Relaxed structures from a DFT study of Mo on C's site in C (Fd-3m)

They can include metastable forms and reference structures, such as a clean host or a free molecule. Learned potentials proposed many of the starting structures, and made any amorphous part.

A periodic cell (C255Mo, charge +1, net moment 1 μB), relaxed in r2SCAN:
256
Lattice="-7.1201 7.1201 7.1201 7.1201 -7.1201 7.1201 7.1201 7.1201 -7.1201" pbc="T T T"
C 7.118 7.118 -7.117
C 6.226 6.226 -6.225
C 7.115 5.344 -5.339
C 5.339 7.119 -5.337
C 6.227 4.45 -4.449
C 4.45 6.231 -4.448
C 3.562 3.561 -3.559
C 7.117 3.561 -3.561
C 5.339 5.34 -3.56
C 3.566 7.126 -3.559
C 2.675 2.674 -2.668
C 4.451 4.45 -2.671
C 8.005 4.454 -2.674
C 2.682 6.244 -2.669
C 6.229 6.231 -2.672
C 4.452 8.013 -2.671
C 2.672 9.789 -2.671
C 3.561 1.781 -1.781
C 1.795 3.572 -1.775
C 5.341 3.554 -1.786
C 8.897 3.562 -1.781
C 3.564 5.344 -1.781
C 7.118 5.337 -1.785
C 1.785 7.128 -1.779
C 5.34 7.119 -1.782
C 3.561 8.901 -1.781
C 10.649 1.769 -1.75
C 2.671 0.894 -0.891
C 6.228 0.892 -0.892
C 9.762 0.881 -0.863
C 13.342 0.887 -0.879
C 0.916 2.679 -0.863
C 4.451 2.669 -0.892
C 8.008 2.667 -0.891
C 6.23 4.437 -0.902
C 2.678 4.455 -0.886
C 0.896 6.244 -0.883
C 4.453 6.226 -0.894
C 2.671 8.014 -0.892
C 6.232 8.007 -0.895
C 3.558 0.008 -0.005
C 7.116 0.003 0
C 10.674 -0.011 0.015
C 1.791 1.783 0.011
C 5.339 1.78 -0.002
C 8.888 1.778 0.011
C 0.004 3.572 0.015
C 3.562 3.557 0
C 7.121 3.553 -0.005
C 1.783 5.344 0.004
C 5.342 5.315 -0.021
C 0.001 7.128 0.006
C 3.561 7.118 -0.002
C 7.125 7.109 -0.015
C 1.768 8.903 -0.011
C 6.234 6.181 0.85
C 2.663 -0.876 0.884
C 6.228 -0.879 0.885
C 9.785 -0.895 0.899
C 0.888 0.894 0.892
C 4.449 0.894 0.888
C 8.004 0.891 0.896
C 11.567 0.887 0.896
C -0.889 2.674 0.896
C 2.675 2.67 0.896
C 6.23 2.666 0.888
C 9.791 2.667 0.892
C 4.451 4.439 0.885
C 8.016 4.437 0.884
C 0.893 4.455 0.899
C -0.89 6.244 0.903
C 2.672 6.23 0.893
C 0.887 8.014 0.892
C 4.457 8.007 0.879
C -0.892 9.789 0.893
C 2.642 9.799 0.863
C 0.881 11.575 0.886
C 5.354 7.052 1.73
C 3.549 -1.753 1.77
C 7.122 -1.765 1.778
C 10.681 -1.783 1.785
C 1.774 0.008 1.779
C 5.339 0.008 1.778
C 8.899 0.003 1.783
C -0.002 1.781 1.782
C 3.561 1.781 1.782
C 7.118 1.779 1.782
C 10.681 1.779 1.782
C -1.78 3.561 1.783
C 1.78 3.557 1.783
C 5.34 3.552 1.778
C 8.905 3.553 1.779
C -0.002 5.344 1.785
C 3.557 5.326 1.778
C 7.13 5.314 1.77
C -1.779 7.126 1.787
C 1.777 7.118 1.781
C -0.002 8.901 1.782
C 3.529 8.912 1.75
C -1.782 10.674 1.787
C 1.764 10.692 1.775
C 6.395 7.797 2.504
C 9.794 -2.666 2.674
C 2.629 -2.621 2.666
C 6.232 -2.636 2.668
C 0.877 -0.876 2.67
C 4.446 -0.874 2.667
C 8.014 -0.879 2.672
C -0.894 0.892 2.671
C 2.667 0.894 2.67
C 6.229 0.894 2.671
C 9.792 0.892 2.672
C -2.668 2.668 2.671
C 0.887 2.669 2.672
C 4.45 2.666 2.671
C 8.012 2.666 2.67
C 2.664 4.439 2.672
C 6.233 4.435 2.667
C -0.892 4.45 2.672
C -2.669 6.231 2.671
C 0.885 6.226 2.674
C 4.447 6.197 2.668
C 8.05 6.181 2.666
C -0.892 8.013 2.673
C 2.658 8.007 2.678
C -2.67 9.788 2.673
C 0.884 9.794 2.668
C 3.509 -3.492 3.545
C 7.17 7.052 3.545
C 7.17 -3.492 3.575
C 1.758 -1.755 3.558
C 5.339 -1.757 3.56
C 8.921 -1.755 3.563
C -0.007 0.006 3.559
C 3.557 0.008 3.559
C 7.122 0.008 3.561
C -1.781 1.78 3.56
C 1.777 1.78 3.56
C 5.339 1.78 3.56
C 8.902 1.78 3.56
C -3.554 3.554 3.559
C -0.007 3.554 3.561
C 3.557 3.552 3.561
C 7.122 3.552 3.559
C -1.781 5.34 3.56
C 1.758 5.315 3.563
C 5.339 5.318 3.56
C 8.921 5.315 3.558
C -3.558 7.119 3.559
C -0.003 7.119 3.561
C 3.509 7.052 3.575
C -1.781 8.9 3.56
C 1.773 8.9 3.56
C 2.664 -0.879 4.449
C 0.887 0.892 4.449
C 4.45 0.894 4.45
C -0.894 2.668 4.449
C 6.229 2.666 4.45
C 8.014 4.439 4.449
C -2.67 4.45 4.448
C -4.446 6.226 4.447
C -0.893 6.231 4.449
C -2.67 8.013 4.447
C -0.892 9.788 4.447
C 2.658 9.794 4.443
C 4.447 -2.636 4.453
C 8.05 -2.621 4.455
C 6.233 -0.874 4.454
C 8.012 0.894 4.451
C 2.667 2.666 4.451
C 0.877 4.437 4.451
C 4.446 4.435 4.454
C 2.629 6.181 4.455
C 6.232 6.197 4.453
C 0.884 8.007 4.452
C 6.395 -4.237 4.616
C 4.284 7.797 4.616
C 3.557 -1.765 5.343
C 1.78 0.003 5.337
C 5.34 0.008 5.343
C -0.002 1.779 5.339
C 3.561 1.779 5.339
C 7.118 1.781 5.339
C -1.781 3.561 5.338
C 1.774 3.553 5.341
C 5.339 3.552 5.343
C 8.899 3.557 5.337
C -3.56 5.344 5.335
C -0.006 5.337 5.339
C 7.122 5.326 5.343
C -5.338 7.118 5.339
C -1.782 7.126 5.334
C 1.764 7.109 5.345
C -0.002 8.899 5.339
C 7.15 -5.328 5.37
C 5.354 -3.492 5.391
C 7.13 -1.753 5.35
C 3.549 5.314 5.35
C 5.325 7.052 5.391
C 4.457 -4.446 6.242
C 2.672 -2.669 6.228
C 0.893 -0.895 6.222
C 4.451 -0.879 6.235
C 2.675 0.891 6.225
C 6.23 0.894 6.233
C -2.673 2.674 6.225
C 0.888 2.667 6.228
C 4.449 2.666 6.233
C 8.004 2.67 6.225
C 2.663 4.437 6.237
C 6.228 4.439 6.235
C -4.455 4.455 6.222
C -0.894 4.454 6.226
C -2.671 6.244 6.218
C 0.881 6.225 6.234
C 8.007 6.23 6.228
C 6.234 -2.621 6.271
C 4.445 6.181 6.271
C 5.339 -5.34 7.127
C 3.561 -3.558 7.123
C 1.783 -1.784 7.117
C 5.342 -1.755 7.142
C 3.562 0.003 7.12
C -1.781 1.78 7.113
C 1.791 1.778 7.109
C 5.339 1.78 7.123
C -3.566 3.572 7.105
C -0.002 3.562 7.118
C 3.558 3.553 7.126
C 7.116 3.557 7.12
C -5.344 5.344 7.117
C 1.776 5.336 7.124
C 5.337 5.315 7.142
C -1.783 5.365 7.099
C 4.453 -2.666 8.015
C 2.678 -0.895 8.006
C 0.916 0.881 7.983
C 4.451 0.892 8.013
C -0.898 2.674 7.999
C 2.671 2.667 8.012
C 4.449 4.437 8.023
C -2.675 4.499 7.97
C 0.887 4.451 8.013
C -1.796 3.628 8.85
C 3.564 -1.783 8.901
C 1.795 -0.011 8.895
C 0.03 1.769 8.87
C 3.561 1.779 8.902
C 1.782 3.562 8.901
C -2.836 2.883 9.625
C 2.682 -2.683 9.79
C 2.675 0.887 9.788
C 0.901 2.674 9.798
Mo -1.781 1.78 10.68
C 1.786 1.78 10.68
C 0.901 0.887 11.563

A periodic cell (C255Mo, net moment 2 μB), relaxed in r2SCAN:
256
Lattice="-7.1201 7.1201 7.1201 7.1201 -7.1201 7.1201 7.1201 7.1201 -7.1201" pbc="T T T"
C 6.226 6.228 -6.224
C 7.113 5.344 -5.339
C 5.338 7.12 -5.336
C 6.227 4.45 -4.449
C 4.45 6.23 -4.447
C 3.562 3.56 -3.558
C 7.116 3.56 -3.561
C 5.339 5.34 -3.56
C 3.564 7.125 -3.558
C 2.676 2.673 -2.667
C 4.451 4.45 -2.67
C 8.004 4.452 -2.673
C 2.68 6.242 -2.67
C 6.228 6.23 -2.672
C 4.451 8.012 -2.671
C 3.562 1.781 -1.779
C 7.116 1.779 -1.779
C 1.798 3.57 -1.77
C 5.34 3.555 -1.785
C 8.895 3.559 -1.78
C 3.565 5.344 -1.78
C 7.119 5.336 -1.785
C 1.783 7.126 -1.78
C 5.34 7.12 -1.783
C 3.559 8.901 -1.783
C 10.629 1.757 -1.73
C 2.674 0.893 -0.887
C 6.227 0.891 -0.89
C 4.451 2.669 -0.89
C 8.004 2.667 -0.887
C 6.229 4.438 -0.901
C 2.679 4.455 -0.884
C 0.894 6.24 -0.884
C 4.452 6.228 -0.895
C 2.667 8.013 -0.895
C 9.748 0.887 -0.849
C 0.93 2.673 -0.849
C -0.002 0.001 0.004
C 3.559 0.006 -0.003
C 7.113 0 0.004
C 10.669 -0.01 0.02
C 1.8 1.784 0.021
C 5.339 1.78 0
C 8.878 1.776 0.021
C 0.009 3.57 0.02
C 3.565 3.56 0.004
C 7.119 3.554 -0.003
C 1.783 5.344 0.005
C 5.343 5.319 -0.02
C -0.002 7.126 0.004
C 3.56 7.121 -0.004
C 1.758 8.904 -0.02
C 6.232 6.189 0.85
C 2.628 9.793 0.85
C 2.663 -0.88 0.885
C 6.226 -0.885 0.888
C 9.784 -0.895 0.901
C 0.891 0.893 0.896
C 4.45 0.892 0.891
C 7.997 0.89 0.902
C 11.566 0.887 0.898
C -0.888 2.673 0.898
C 2.681 2.67 0.902
C 6.228 2.668 0.891
C 9.787 2.667 0.896
C 4.452 4.445 0.888
C 8.014 4.44 0.885
C 0.894 4.455 0.901
C -0.891 6.242 0.902
C 2.672 6.233 0.893
C 0.884 8.013 0.888
C 4.451 8.012 0.877
C 0.878 11.575 0.885
C 5.362 7.071 1.731
C 3.509 8.923 1.731
C 3.549 -1.761 1.771
C 7.118 -1.776 1.781
C 10.679 -1.784 1.786
C 1.775 0.006 1.781
C 5.338 0.003 1.78
C 8.895 0 1.786
C -0.001 1.781 1.784
C 3.564 1.781 1.786
C 7.114 1.779 1.786
C 10.679 1.779 1.784
C -1.78 3.56 1.784
C 1.783 3.56 1.786
C 5.34 3.557 1.78
C 8.903 3.554 1.781
C -0.002 5.344 1.786
C 3.56 5.336 1.781
C 7.129 5.321 1.771
C -1.78 7.125 1.786
C 1.775 7.121 1.781
C -0.005 8.901 1.78
C -1.783 10.675 1.786
C 1.76 10.69 1.771
C 6.227 -2.656 2.673
C 9.794 -2.668 2.674
C 2.628 -2.629 2.667
C 0.877 -0.878 2.671
C 4.446 -0.883 2.667
C 8.011 -0.885 2.674
C -0.893 0.892 2.672
C 2.669 0.892 2.671
C 6.227 0.892 2.673
C 9.789 0.891 2.673
C -2.669 2.668 2.672
C 0.889 2.669 2.673
C 4.451 2.668 2.673
C 8.009 2.668 2.671
C -0.892 4.45 2.673
C 2.667 4.445 2.674
C 6.232 4.442 2.667
C -2.669 6.23 2.671
C 0.884 6.228 2.674
C 4.451 6.216 2.673
C -0.893 8.012 2.673
C 2.655 8.012 2.673
C -2.669 9.788 2.673
C 0.881 9.793 2.667
C 3.509 -3.511 3.537
C 7.168 -3.511 3.583
C 1.758 -1.759 3.556
C 5.339 -1.771 3.56
C 8.92 -1.759 3.565
C -0.006 0.005 3.559
C 3.559 0.003 3.559
C 7.119 0.003 3.562
C -1.781 1.78 3.56
C 1.779 1.78 3.56
C 5.339 1.78 3.56
C 8.899 1.78 3.56
C -3.556 3.555 3.559
C -0.006 3.555 3.562
C 3.559 3.557 3.562
C 7.119 3.557 3.559
C -1.781 5.34 3.56
C 1.758 5.319 3.565
C 5.339 5.331 3.56
C -3.558 7.12 3.559
C -0.005 7.12 3.562
C 3.509 7.07 3.583
C -1.781 8.9 3.56
C 1.77 8.9 3.56
Mo 5.339 8.9 3.561
C 4.451 -2.656 4.448
C 2.667 -0.885 4.447
C 0.889 0.891 4.448
C 4.451 0.892 4.448
C 8.009 0.892 4.45
C -0.893 2.668 4.449
C 2.669 2.668 4.45
C 6.227 2.668 4.448
C 9.789 2.669 4.448
C -2.671 4.45 4.448
C 8.011 4.445 4.447
C -4.446 6.228 4.447
C -0.893 6.23 4.45
C 6.227 6.216 4.448
C -2.669 8.012 4.448
C -0.893 9.788 4.448
C 2.655 9.788 4.448
C 8.05 -2.629 4.454
C 6.232 -0.883 4.453
C 0.877 4.438 4.45
C 4.446 4.442 4.453
C 2.628 6.189 4.454
C 0.881 8.007 4.453
C 6.414 -4.265 4.635
C 4.264 7.825 4.635
C 3.56 -1.776 5.34
C 1.783 0 5.335
C 5.34 0.003 5.341
C -0.001 1.779 5.337
C 3.564 1.778 5.335
C 7.114 1.781 5.335
C -1.782 3.56 5.337
C 1.775 3.554 5.34
C 5.338 3.557 5.341
C 8.895 3.56 5.335
C -3.561 5.344 5.335
C -0.007 5.336 5.34
C 7.118 5.336 5.34
C -5.337 7.121 5.34
C -1.783 7.125 5.335
C 7.169 -5.317 5.39
C 5.362 -3.511 5.39
C 7.129 -1.761 5.35
C 3.549 5.321 5.35
C 1.76 7.11 5.35
C 5.316 7.07 5.39
C 6.227 -6.228 6.244
C 4.451 -4.452 6.244
C 2.672 -2.673 6.228
C 0.894 -0.895 6.22
C 4.452 -0.885 6.233
C -0.888 0.887 6.223
C 2.68 0.89 6.219
C 6.228 0.892 6.23
C -2.674 2.673 6.223
C 0.891 2.667 6.225
C 4.45 2.668 6.23
C 7.997 2.67 6.219
C 2.663 4.44 6.236
C 6.226 4.445 6.233
C -4.457 4.455 6.22
C -0.895 4.452 6.225
C -2.671 6.242 6.219
C 0.878 6.225 6.236
C 6.232 -2.629 6.271
C 4.446 6.189 6.271
C 5.339 -5.34 7.129
C 3.56 -3.561 7.124
C 1.783 -1.785 7.116
C 5.343 -1.759 7.141
C 0.009 -0.01 7.101
C 3.565 0 7.117
C -1.781 1.78 7.111
C 1.8 1.776 7.1
C 5.339 1.78 7.12
C -3.571 3.57 7.101
C -0.002 3.559 7.116
C 3.559 3.554 7.124
C 7.113 3.56 7.117
C -5.346 5.344 7.116
C 1.774 5.336 7.125
C 5.335 5.319 7.141
C -1.785 5.361 7.1
C 4.452 -2.668 8.016
C 2.679 -0.895 8.005
C 0.93 0.887 7.97
C 4.451 0.891 8.011
C -0.893 2.668 7.997
C 2.674 2.667 8.008
C 6.227 2.669 8.011
C 0.886 4.447 8.013
C 4.449 4.438 8.022
C -2.675 4.491 7.97
C 3.565 -1.784 8.901
C 1.798 -0.01 8.891
C 0.048 1.757 8.851
C 3.562 1.779 8.9
C -1.804 3.609 8.851
C 1.783 3.559 8.901
C -0.706 0.705 9.606
C -2.856 2.855 9.606
C 2.68 -2.682 9.791
C 0.929 -0.931 9.787
C 2.676 0.887 9.788
C 0.903 2.668 9.793
C 1.8 -1.801 10.676
C 0.048 -0.05 10.658
C 1.788 1.78 10.68
C 0.903 0.892 11.568
C 0.886 -0.887 13.348

A periodic cell (C255Mo, charge -1, net moment 1 μB), relaxed in r2SCAN:
256
Lattice="-7.1201 7.1201 7.1201 7.1201 -7.1201 7.1201 7.1201 7.1201 -7.1201" pbc="T T T"
C 6.225 6.227 -6.225
C 7.113 5.344 -5.339
C 5.338 7.12 -5.338
C 6.227 4.449 -4.448
C 4.45 6.231 -4.448
C 6.226 8.013 -4.449
C 3.561 3.56 -3.558
C 7.117 3.56 -3.561
C 5.339 5.34 -3.56
C 3.566 7.127 -3.558
C 2.673 2.673 -2.668
C 4.451 4.449 -2.671
C 8.005 4.453 -2.673
C 2.682 6.244 -2.67
C 6.228 6.231 -2.671
C 4.452 8.013 -2.671
C 2.67 9.789 -2.671
C 3.56 1.781 -1.781
C 1.796 3.571 -1.771
C 5.341 3.553 -1.786
C 8.898 3.559 -1.783
C 3.565 5.344 -1.78
C 7.119 5.336 -1.786
C 1.784 7.127 -1.779
C 5.34 7.12 -1.781
C 3.56 8.901 -1.781
C 10.638 1.756 -1.739
C 2.672 0.893 -0.889
C 6.227 0.891 -0.891
C 9.753 0.889 -0.853
C 13.343 0.891 -0.884
C 0.925 2.671 -0.853
C 4.45 2.669 -0.891
C 8.006 2.667 -0.889
C 6.228 4.436 -0.903
C 2.678 4.455 -0.885
C 0.895 6.242 -0.884
C 4.453 6.227 -0.894
C 8.014 6.225 -0.899
C 2.668 8.013 -0.893
C 6.231 8.007 -0.894
C 3.558 0.007 -0.005
C 7.114 0.001 0.003
C 10.67 -0.011 0.018
C 14.236 0.001 0.002
C 1.797 1.785 0.019
C 5.339 1.78 -0.001
C 8.881 1.775 0.019
C 0.007 3.571 0.018
C 3.564 3.559 0.003
C 7.12 3.553 -0.005
C 1.784 5.345 0.005
C 5.344 5.316 -0.022
C 0 7.127 0.006
C 3.562 7.121 -0.001
C 7.127 7.109 -0.017
C 1.761 8.905 -0.018
C 6.231 6.184 0.849
C 2.663 -0.878 0.885
C 6.226 -0.883 0.887
C 9.784 -0.895 0.9
C 0.889 0.893 0.894
C 4.449 0.893 0.89
C 7.999 0.891 0.901
C 11.567 0.887 0.895
C -0.889 2.673 0.895
C 2.679 2.669 0.901
C 6.229 2.667 0.89
C 9.788 2.667 0.894
C 4.452 4.443 0.887
C 8.015 4.438 0.885
C 0.893 4.455 0.9
C -0.892 6.244 0.904
C 2.673 6.232 0.894
C 0.886 8.013 0.89
C 4.455 8.011 0.885
C -0.893 9.789 0.892
C 2.633 9.791 0.854
C 0.879 11.575 0.886
C 5.367 7.064 1.731
C 3.518 8.924 1.739
C 3.548 -1.758 1.77
C 7.117 -1.774 1.782
C 10.679 -1.784 1.787
C 1.773 0.007 1.78
C 5.338 0.004 1.779
C 8.896 0.001 1.786
C -0.002 1.781 1.782
C 3.563 1.782 1.785
C 7.114 1.778 1.785
C 10.68 1.779 1.782
C -1.78 3.56 1.782
C 1.782 3.559 1.786
C 5.34 3.556 1.779
C 8.904 3.553 1.78
C -0.001 5.344 1.787
C 3.561 5.334 1.782
C 7.129 5.318 1.77
C -1.779 7.127 1.787
C 1.778 7.121 1.784
C -0.003 8.901 1.781
C -1.783 10.674 1.787
C 1.762 10.691 1.772
C 6.409 7.824 2.49
C 6.226 -2.654 2.673
C 9.793 -2.667 2.674
C 2.628 -2.624 2.669
C 0.875 -0.877 2.671
C 4.446 -0.881 2.667
C 8.012 -0.883 2.673
C 2.668 0.893 2.671
C 6.227 0.892 2.672
C 9.79 0.891 2.672
C -2.668 2.667 2.671
C 0.887 2.669 2.672
C 4.451 2.668 2.672
C 8.01 2.667 2.671
C -0.892 4.449 2.672
C 2.666 4.443 2.673
C 6.232 4.441 2.667
C -2.669 6.231 2.672
C 0.885 6.227 2.674
C 4.452 6.214 2.673
C 8.05 6.184 2.669
C -0.892 8.013 2.673
C 2.663 8.012 2.677
C -2.67 9.787 2.673
C 0.885 9.793 2.668
C 3.51 -3.504 3.532
C 7.168 7.064 3.532
C 7.168 -3.504 3.589
C 1.756 -1.756 3.555
C 5.339 -1.769 3.56
C 8.921 -1.756 3.566
C -0.008 0.007 3.559
C 3.558 0.004 3.559
C 7.12 0.004 3.562
C -1.781 1.78 3.56
C 1.778 1.78 3.56
C 5.339 1.78 3.56
C 8.9 1.78 3.56
C -3.554 3.553 3.559
C -0.008 3.553 3.562
C 3.558 3.556 3.562
C 7.12 3.556 3.559
C -1.781 5.34 3.56
C 1.756 5.316 3.566
C 5.339 5.329 3.56
C 8.921 5.316 3.555
C -3.559 7.12 3.559
C -0.003 7.12 3.562
C 3.51 7.064 3.589
C -1.781 8.9 3.56
C 1.777 8.9 3.56
Mo 5.338 8.9 3.561
C 4.452 -2.654 4.448
C 2.666 -0.883 4.448
C 0.887 0.891 4.449
C 4.451 0.892 4.449
C -0.894 2.667 4.45
C 6.227 2.668 4.449
C -2.67 4.449 4.449
C 8.012 4.443 4.448
C -4.447 6.227 4.447
C -0.893 6.231 4.449
C 6.226 6.214 4.448
C -2.67 8.013 4.448
C -0.892 9.787 4.448
C 2.663 9.789 4.444
C 8.05 -2.624 4.452
C 6.232 -0.881 4.454
C 8.01 0.893 4.45
C 2.668 2.667 4.45
C 0.875 4.437 4.45
C 4.446 4.441 4.454
C 2.628 6.184 4.452
C 0.885 8.007 4.453
C 6.409 -4.264 4.631
C 4.269 7.823 4.631
C 3.561 -1.774 5.339
C 1.782 0.001 5.335
C 5.34 0.004 5.342
C -0.002 1.779 5.339
C 3.563 1.778 5.336
C 7.114 1.782 5.336
C -1.782 3.56 5.339
C 1.773 3.553 5.341
C 5.338 3.556 5.341
C 8.896 3.559 5.335
C -3.561 5.344 5.334
C -0.007 5.336 5.34
C 7.117 5.334 5.339
C -1.783 7.127 5.334
C 1.762 7.109 5.349
C -0.003 8.899 5.34
C 7.16 -5.316 5.381
C 5.367 -3.503 5.39
C 7.129 -1.758 5.351
C 3.548 5.318 5.351
C 5.311 7.063 5.39
C 4.455 -4.451 6.236
C 2.673 -2.672 6.227
C 4.452 -0.883 6.234
C 2.679 0.891 6.22
C 6.229 0.893 6.231
C -2.673 2.673 6.226
C 0.889 2.667 6.227
C 4.449 2.667 6.231
C 7.999 2.669 6.22
C 2.663 4.438 6.236
C 6.226 4.443 6.234
C -4.456 4.455 6.221
C -0.895 4.453 6.226
C -2.671 6.244 6.217
C 0.879 6.225 6.235
C 8.005 6.232 6.227
C 6.231 -2.624 6.272
C 4.447 6.184 6.272
C 5.339 -5.34 7.123
C 3.562 -3.561 7.122
C 1.784 -1.785 7.116
C 5.344 -1.756 7.143
C 3.564 0.001 7.118
C -1.781 1.78 7.118
C 1.797 1.775 7.102
C 5.339 1.78 7.122
C -3.57 3.571 7.103
C -0.004 3.559 7.119
C 3.558 3.553 7.126
C 7.114 3.559 7.118
C -5.346 5.345 7.116
C 1.774 5.335 7.125
C 5.333 5.316 7.143
C -1.787 5.364 7.098
C 4.453 -2.667 8.015
C 2.678 -0.895 8.006
C 0.925 0.889 7.974
C 4.45 0.891 8.012
C -0.898 2.669 8.005
C 2.672 2.667 8.01
C 0.885 4.448 8.014
C 4.449 4.436 8.024
C -2.673 4.496 7.969
C 3.565 -1.784 8.901
C 1.796 -0.011 8.892
C 0.04 1.756 8.86
C 3.56 1.779 8.902
C -1.81 3.617 8.851
C 1.78 3.559 8.904
C -2.851 2.857 9.61
C 2.682 -2.684 9.791
C 2.673 0.887 9.788
C 0.894 2.669 9.797
C 1.781 1.78 10.681
C 0.894 0.891 11.564
C 1.78 0.001 12.457
